Simulation summary

| formula | space group | system | method | density of states N(E) averaged over approximately E_F ± 0.4 eV [states/eV per atom] |
|---|---|---|---|---|
| cubic Ca4Au4BiSb3 | P-43m | on the lattice of Sr4Au4BiSb3 | r2SCAN | 0.099 |